DFT results

| formula | symmetry | system | method | remark | principal component of A(¹⁷O) with the smallest absolute value [MHz] | intermediate-magnitude principal value of the ¹⁷O hyperfine tensor [MHz] | principal component of A(¹⁷O) with the largest absolute value [MHz] | core-polarisation term of the isotropic ¹⁷O HFCC [MHz] |
|---|---|---|---|---|---|---|---|---|
| monoclinic hafnium dioxide | P2_1/c | Ir substitutional on Hf (Ir_Hf), charge +2, spin 3/2, about C1 symmetry, nucleus: O with 1 Ir at 1.95 Å and 3 Hf at 2.28 to 2.57 Å, 1.95 Å from the atom with the most spin | HSE06 hybrid DFT | the ground state is unsure | 6.32 | -8.17 | -18.5 | 9.85 |
| ordered Hf0.5Zr0.5O2 | Pc | Co substitutional on Hf (Co_Hf), polar orthorhombic phase, Hf and Zr in alternate (001) planes, charge +1, spin 1, about C1 symmetry, nucleus: O with 1 Co at 1.89 Å, 1 Zr at 2.48 Å and 1 Hf at 2.55 Å, 1.89 Å from the atom with the most spin | HSE06 hybrid DFT | a lower, rearranged state exists; the ground state is unsure | 31.6 | 37.0 | -158 | 56.6 |